Simulation summary

crystal; space group; case; method; cell volume per atom [A^3/atom]
orthorhombic HfSnO4; Cmmm; +0.8% (001) biaxial strain; PBE; 12.9
cubic SrHF; F-43m; -0.75% (001) biaxial strain; AM05; 16.1
tetragonal ordered Mg0.5Cd0.5Te; P4/mmm; -; PBEsol; 26.9
orthorhombic KBiHf2O6; Amm2; -; PBEsol; 14.1
tetragonal BaSrTi2O6; P4/mmm; at a pressure of 1.5 GPa; SevenNet-l3i5 (machine-learned potential); 12.6
monoclinic C2Si3; C2/m; -; MACE-MPA-0 (machine-learned potential); 11.8
NbCrCN; P3m1; +1% biaxial strain in the (11-20) plane; SevenNet-l3i5 (machine-learned potential); 10.2
Ga2AlN3; P3m1; +3% uniaxial strain along [11-20]; r2SCAN+D3(BJ); 11.3
rhombohedral SbTiO3; R3m; -; r2SCAN; 13.7
monoclinic ordered In2S2.5Se0.5; C2; +0.5% strain applied along the [100] axis; PET-OMAD-S (machine-learned potential); 22.6
tetragonal Sn2CGe; P-4m2; -; PBE; 22.6
monoclinic ZrSnS2Se2; Pm; +2.4% (100) biaxial strain; PBE+D3(BJ); 24.3